First-principles data

According to ωB97M(2) with measured sublimation enthalpies, the reaction of W(CO)₆ gas with 6 O₃ gas to form solid tungsten, 6 CO₂(g) and 6 O₂(g) (remark: the same calculation in ωB97M-V missed its lab check) has a change in enthalpy on reaction, ΔH, at 298 K of -25.14 eV.